[transition-state theory on CCSD(T)//PBE0-D3(BJ)] gas-phase reaction Lu(OiPr)3 → Lu(OH)(OiPr)2 + propene (remark: not checked against measurements): log10 of the high-pressure rate constant in s⁻¹ (200 °C) = -18.4, log10 of the high-pressure rate constant in s⁻¹ (300 °C) = -13.0, log10 of the high-pressure rate constant in s⁻¹ (400 °C) = -9.1
[HSE] polar orthorhombic HfO₂ (space group Pca2₁), arsenic at an interstitial site (remark: a lower state may be missing; the guest may have taken a host atom's site; this method missed its lab check): lowest stable charge = -3 e
[transition-state theory on ωB97M-V//r²SCAN+rVV10] β-phase Si₃N₄(0001) with surface group densities of 6.0 nm⁻² (NH₂) and 6.0 nm⁻² (NH), reaction N-MoF5* + NH3 → N-MoF4(NH2)* + HF (co-reactant's ligand exchange; following N-H* + MoF6 → N-MoF5* + HF; the grafted Mo is bonded to one N of the surface; one surface proton has also moved), in-plane supercell area 1.50 nm² (remark: r2SCAN+rVV10 missed its lab check on barriers; the products lie above the transition state; the saddle may be that of another motion): log10 of the rate constant of crossing the barrier in s⁻¹ (from the adsorbed state, 300 °C) = 3.9, log10 of the rate constant of crossing the barrier in s⁻¹ (from the adsorbed state, 400 °C) = 4.8
[RPBE at r²SCAN's lattice] wurtzite AlN (space group P63mc), interstitial H, charge -1, C3v symmetry, local vibrational mode: the highest of 2, 2-fold degenerate: harmonic wavenumber = 1661 cm-1
[GGA-PBEsol] wurtzite AlN with Mg on 8.33% of the cation sites and O on 8.33% of the anion sites, stress-free, one quasi-random Al44Mg4N44O4 cell, uniform polarization reversal through the layered hexagonal structure (remark: the same calculation in r2SCAN+rVV10 missed its lab check; real films switch at far lower fields): intrinsic coercive field from the path's steepest slope (forward) = 23.4 MV/cm, intrinsic coercive field from the path's steepest slope (backward) = 23.5 MV/cm
[r²SCAN-D4//ωB97X-D3(BJ)] gaseous CuBr2, name: copper dibromide: vertical ionization energy = 9.84 eV
[HSE] O vacancy with added N near the interface of SiO2 on Si0.5Ge0.5(001) strained to Si, 0.3 Å from interface 1 on the Si₀.₅Ge₀.₅ side (remark: one site in one model): net spin moment (charge state 0) = 1 μB, length of the N atom's shortest bond, to Si (charge state 0) = 1.629 Å, intrinsic atomic orbital (IAO) charge of the N atom (charge state 0) = -1.02 e, largest Hirshfeld spin of one atom, on N (charge state 0) = 0.22 μB
[HSE06 on r²SCAN geometries] a-InGaZnO₄ at a low density of 5.53 g/cm³, Zn atom (neighbours O at 1.93, 1.95 and 1.98 Å; H at 1.70 Å; nearest metal Ga at 3.07 Å; 1.7 Å from the defect) at an O vacancy holding two H (charge 0; as two H on metals; the missing O was bonded to 2 In and 1 Zn; nearest metals In at 2.0 Å, Zn at 2.1 Å, In at 2.1 Å, Zn at 3.6 Å and Zn at 3.6 Å) (remark: such values missed their lab check; a learned potential made the glass): quadrupole coupling C_Q of ⁶⁷Zn = -6.7 MHz, field-gradient asymmetry η = 0.88
[r²SCAN+rVV10] W(110) (clean surface), reaction SiH3(NSi2H6) → SiH2(NSi2H6)* + H* at a full inhibitor layer of (dimethylamino)trimethylsilane (bound by SiMe3(NMe2) → SiC5H14N* + ½ H2; 2.0 per nm²), less one molecule per cell,, in-plane cell area 1.48 nm²: Bader charge of the reacting W atom at the transition state = 0.18 e, Bader charge of the reacting Si atom at the transition state = 1.77 e, Bader charge of the reacting H atom at the transition state = -0.38 e
[r²SCAN+rVV10//rev-vdW-DF2] surface reaction *HCl → *Cl + *H on the Rh(111) surface already carrying 4.0 chlorine atoms per nm², slab cell with a surface area of 1.01 nm² (remark: the same calculation in rev-vdW-DF2 missed its lab check on clean surfaces' barriers; the saddle is mainly another motion than the bond's breaking; the slab's lower magnetic state isn't used): reverse activation barrier from the separately adsorbed products = 1.16 eV
[r²SCAN] amorphous In-Ga-Zn-O (In:Ga:Zn = 3:1:2), O atom (bonded to 1 In, 1 Ga and 1 Zn; 3.19 Å from the defect) at an O vacancy (charge 0; the missing O was bonded to 3 In; nearest metals In at 1.3 Å, In at 1.9 Å, In at 2.6 Å, In at 3.6 Å and Zn at 3.8 Å) (remark: such values missed their lab check; a learned potential made the glass): quadrupole coupling C_Q of ¹⁷O = 3.91 MHz, field-gradient asymmetry η = 0.75
[HSE] 4H-SiC (space group P63mc), O on C's site next to a vacancy of Si, 4H polytype, charge -1, spin 1/2, on the hexagonal site of C and the quasi-cubic site of Si, about C1 symmetry, nucleus: C with 3 Si at 1.83 to 1.84 Å, with the most spin: isotropic ¹³C hyperfine coupling a = 121 MHz, axial ¹³C hyperfine coupling b (A∥ = a + 2b) = 58.7 MHz, net spin on the atom (in its Voronoi cell) = 0.682 electrons, net s spin on the atom (in its PAW sphere) = 0.028 electrons, net p spin on the atom (in its PAW sphere) = 0.334 electrons